- wurtzite GaN [P63mc], Be on Ga's site, charge 0, spin 1/2, about C3v symmetry, nucleus: Ga with 4 N at 1.94 to 1.95 Å, 4.37 Å from the atom with the most spin, mean of 6 alike: HSE06 hybrid DFT ⁶⁹Ga quadrupolar coupling constant CQ 1.97 MHz, electric field gradient asymmetry parameter 0.56, N↑ − N↓ in the atom's Voronoi cell 0.001 electrons, integrated d spin density inside the atomic PAW sphere 0.001 electrons
- β-gallium oxide, C substitutional on O, charge -1, spin 1/2, on the O site with 3 Ga at a mean 1.87 Å, about Cs symmetry, nucleus: Ga with 1 C at 1.87 Å and 3 O at 1.87 to 1.91 Å, 1.87 Å from the atom with the most spin, mean of 2 alike: DD-PBE0 on HSE06 geometries ⁶⁹Ga quadrupolar coupling constant CQ -46.5 MHz, N↑ − N↓ in the atom's Voronoi cell 0.015 electrons